Simulation summary

Within r2SCAN+D3(BJ)-ATM+SOC, Zn substituting for Li in LiInW2O8 (C2/c) (1 in 4) (remark: doubtful: it includes the strain energy of another functional's geometry) is found to have a substitutional energy of 2.6 eV.

Within DFT-r2SCAN, a neutral Mo vacancy (site 2 of 3) in NbMo3Se6Te2 (P3m1) (36-atom cell, from the pure elements) (remark: doubtful: it includes the strain energy of another functional's geometry) is found to have a defect formation energy of 4.0 eV.